DFT results

CuLi$_{5}$O$_{4}$ (C2/m)
functional: PBEsol+U
shear modulus (Hill average): 43.87 GPa
Young's modulus (Hill average): 111.7 GPa
Poisson's ratio (Hill average): 0.273
longitudinal speed of sound in a polycrystal: 7.078 km/s
transverse speed of sound in a polycrystal: 3.954 km/s

IrNiMg$_{2}$ (Fm$\bar{3}$m)
functional: revTPSS
density of states within about 0.2 eV of the Fermi level: 0.406 states/eV per atom
mean Fermi velocity: 6.438 10⁵ m/s

PbMn$_{3}$ (P6$_{3}$/mmc)
functional: PET-OMat-S (machine-learned potential)
shear modulus (Hill average): 63.01 GPa
Young's modulus (Hill average): 167.6 GPa
elastic constant C11: 204.0 GPa
elastic constant C12: 119.4 GPa
elastic constant C13: 119.8 GPa
elastic constant C33: 424.2 GPa

WVGe$_{2}$Si$_{2}$ (C2/m)
functional: HISS
calculated band gap: 0.00 eV

SnZn$_{2}$GeP$_{4}$ (I$\bar{4}$), +3.6% shear deformation between [100] and [001]
functional: MN15
calculated smallest direct gap: 3.091 eV

Cr2Te3Se (P21)
functional: PBEsol+DMFT
largest lasting moment of a d shell in the paramagnet: 3.701 μB
largest instantaneous moment of a d shell: 3.881 μB

Zn$_{5}$Ta (P$\bar{6}$2m), cell parameters taken from TaAu$_{5}$
functional: r2SCAN meta-GGA
density of states within about 0.2 eV of the Fermi level: 0.781 states/eV per atom
Drude plasma energy (mean over directions): 4.355 eV
Drude plasma energy (in the basal plane): 3.898 eV
Drude plasma energy (along c): 5.147 eV
resistivity times mean free path, ρλ (mean over directions): 10.05 10⁻¹⁶ Ω m²
resistivity times mean free path, ρλ (in the basal plane): 12.84 10⁻¹⁶ Ω m²

Ag$_{2}$Sb$_{2}$SeS$_{5}$ (Cm)
functional: r2SCAN meta-GGA
remark: doubtful: the cell and its end members may not have kept one structure
energy of mixing from AgSbSe3 and AgSbS3 in the Cmcm structure: 3.747 meV/atom

RuAsO$_{4}$ (I4$_{1}$md)
functional: HISS
density of states within about 0.4 eV of the Fermi level: 0.197 states/eV per atom

TaZrN$_{2}$ (P$\bar{3}$m1)
functional: PET-OMAD-S (machine-learned potential)
shear modulus (Hill average): 164.1 GPa
Young's modulus (Hill average): 408.6 GPa
elastic constant C11: 441.1 GPa
elastic constant C12: 126.1 GPa
elastic constant C13: 183.4 GPa
elastic constant C33: 572.4 GPa

Hg$_{3}$Mg$_{3}$Se$_{5}$Te (P3m1)
functional: PET-OMAD-S (machine-learned potential)
formation energy: -0.66 eV per atom

ordered ZnSe$_{0.6}$Te$_{0.4}$ (Imm2)
functional: HSE06 hybrid DFT
calculated band gap: 1.97 eV

CdZnGeO4 (Imma)
functional: r2SCAN meta-GGA
lowest optical phonon at the zone centre (negative if imaginary): 63.25 cm⁻¹
mean lattice thermal conductivity at 300 K: 3.555 W/(m K)
mean lattice thermal conductivity at 300 K with a single isotope of each element: 3.577 W/(m K)

Al$_{3}$CaGe (Cm), cell parameters taken from CaGa$_{3}$Ge
functional: mBEEF
density of states within about 0.2 eV of the Fermi level: 0.268 states/eV per atom

orthorhombic copper germanium selenide, (010) biaxial strain, ε = +0.5%
functional: DFT (PBEsol)
density of states within about 0.2 eV of the Fermi level: 0.160 states/eV per atom
energy relative to the unstrained cell: 0.435 meV/atom
mean in-plane stress, positive in tension: 0.637 GPa

Ga$_{3}$NiLa (I$\bar{4}$m2)
functional: r2SCAN meta-GGA
lowest optical phonon at the zone centre (negative if imaginary): 27.99 cm⁻¹

HgCdSr$_{4}$As$_{4}$ (Cm), under biaxial strain of +1% in the (001) plane, other dimensions fixed
functional: PET-OMat-S (machine-learned potential)
lowest optical phonon at the zone centre (negative if imaginary): 42.39 cm⁻¹

PbCuAsO$_{4}$ (P$\bar{1}$), (001) biaxial strain, ε = +0.75%
functional: EV93
remark: doubtful: a label or description may not fit the structure that was computed
calculated band gap: 2.16 eV

Mg$_{3}$Ca$_{5}$Si$_{4}$ (P$\bar{4}$3m)
functional: PET-OMAD-S (machine-learned potential)
bulk modulus: 41 GPa

Zr2NiSb (Amm2)
functional: MACE-MPA-0 (machine-learned potential)
remark: without LO-TO splitting
highest zone-center phonon frequency: 212 cm⁻¹

RhRu$_{2}$YB$_{2}$ (Cmmm)
functional: PET-OMat-S (machine-learned potential)
volume: 13.2 Å³ per atom

B$_{7}$N$_{4}$As$_{3}$ (I$\bar{4}$m2)
functional: SCAN+rVV10
remark: doubtful: the gap is so narrow that the bands may be inverted
mean electron effective mass: 0.26 electron masses

In$_{2}$Cu$_{2}$Co (P3m1), at 16 GPa
functional: r2SCAN meta-GGA
density of states within about 0.2 eV of the Fermi level: 0.480 states/eV per atom
spin polarisation near the Fermi level: -44.15 %
largest spin moment on one atom: 1.348 μB

Ti$_{3}$VC$_{4}$ (Cmmm)
functional: LAK
volume: 10.0 Å³ per atom